Sr2Pd4As3 in I-4m2, -1% biaxial strain in the (001) plane by r2SCAN meta-GGA -> lattice constant a 4.294 Å, lattice constant c 20.16 Å, density 7.378 g/cm³, mean distance to the nearest neighbour 2.651 Å, shortest distance from Sr to its first shell of neighbours 3.242 Å, longest distance from Sr to its first shell of neighbours 3.556 Å
hcp Ru, [11̄00]–[0001] shear strain: +2.25% by EAM (force field) -> energy relative to the unstrained cell 4.268 meV/atom, shear stress 4.497 GPa
S₄SnTa₂Te₂ in P3m1 by r2SCAN+D3(BJ) -> density 6.985 g/cm³, mean distance to the nearest neighbour 2.737 Å, lattice constant a 3.336 Å, lattice constant c 21.32 Å, mean distance from the Sn site to its 6 nearest neighbours 3.278 Å
Nb15In in Pm-3m, +4.5% shear strain between [001] and [110] by r2SCAN meta-GGA -> density of states within about 0.4 eV of the Fermi level 1.060 states/eV per atom, energy relative to the unstrained cell 3.315 meV/atom, shear stress 1.154 GPa
C₈H₁₀N₁₄O₄ in P1̄, -1% equibiaxial strain in (001) by HSE06+D3 -> theoretical band gap 3.14 eV
Pb₂Se₃ in R3̄m, constrained to the Sn₂Se₃ lattice by vdW-DF3-opt1 -> density of states within about 0.2 eV of the Fermi level 0.495 states/eV per atom
AsInS in C2/m, constrained to the InSbS lattice by LDA+SOC -> theoretical band gap 0.36 eV
stannite-type Cu₂GeTe₄Zn, -0.5% equibiaxial strain in (110) by HSE06 hybrid DFT -> theoretical band gap 0.34 eV